Computed values

When Cs4Ba5Na3 in Amm2 is calculated with MS2 (remark: doubtful: it includes the strain energy of another functional's geometry), the formation enthalpy is 0.18 eV atom⁻¹.

We ran PBE on C49 HfSi2 in Cmcm and found that its formation enthalpy is -0.56 eV atom⁻¹.

We ran SevenNet-l3i5 (machine-learned potential) on Pb2ZrTiO6 in Pmm2 and found that its formation enthalpy is -2.37 eV atom⁻¹.

When hexagonal cesium magnesium trichloride in No. 194 is calculated with LDA, the formation enthalpy is -2.31 eV atom⁻¹.

We ran PBEsol on trigonal Ge3C in No. 156 and found that its formation enthalpy is 0.54 eV atom⁻¹.

When tetragonal TiZrCN in No. 99 is calculated with PBEsol, the formation enthalpy is -1.40 eV atom⁻¹.

When monoclinic Si5Ge11 in No. 6 is calculated with r²SCAN+rVV10, the formation enthalpy is 0.02 eV atom⁻¹.

When trigonal HgZnSe2 in No. 156 is calculated with PET-OMat-S (machine-learned potential), the formation enthalpy is -0.42 eV atom⁻¹.

When monoclinic LaYTaNbO8 in No. 5 is calculated with PBEsol, the formation enthalpy is -3.26 eV atom⁻¹.

We ran PBE on a sheet of HfSe2 in P63/mmc (1 layer) (remark: doubtful: it includes the strain energy of another functional's geometry) and found that its formation enthalpy is -1.17 eV atom⁻¹.

When ScNbSi2 in Pmn21 is calculated with PBEsol, the formation enthalpy is -0.81 eV atom⁻¹.

When anhydrite II (calcium sulphate) is calculated with r²SCAN, the formation enthalpy is -2.44 eV atom⁻¹. Experimentally, it has a formation enthalpy of -1434.1 kJ/mol (orthorhombic, 298 K).

When triclinic B4N2AsP in No. 1 is calculated with rVV10 (remark: doubtful: it includes the strain energy of another functional's geometry), the formation enthalpy is -0.20 eV atom⁻¹.

We ran PBEsol on monoclinic MgZn2Cd2O5 in No. 8 and found that its formation enthalpy is -1.50 eV atom⁻¹.

When tetragonal InGe2NbO8 in No. 119 is calculated with LDA (remark: doubtful: it includes the strain energy of another functional's geometry), the formation enthalpy is -2.19 eV atom⁻¹.

When a two-dimensional crystal of AlB2N3 is calculated with revPBE+D3(BJ), the formation enthalpy is -0.87 eV atom⁻¹.